Crystal, Case, Theory, Remark, ΔE_rxn (to separated products) [eV], E_des of the gaseous product [eV], Desorption energy of the gaseous product relative to its most stable adsorbed state found [eV]
Nb(110) with 4.9 Cl/nm² on the terrace, "etch step *NbOCl + *Cl → NbOCl2(g) (the Nb is an adatom, and takes Cl from the terrace), 1.23 nm^2 surface supercell", RPBE//r²SCAN+rVV10, not checked against measurements; the open-shell product is less sure, 2.75, 2.27, 2.64